1. NaAg₄Br₅ [I4/mmm, #139], +1.6% biaxial strain parallel to (001), zero out-of-plane strain: DFT-HSE06 (remark: without LO-TO splitting) highest-frequency Γ mode without LO–TO splitting 148 cm⁻¹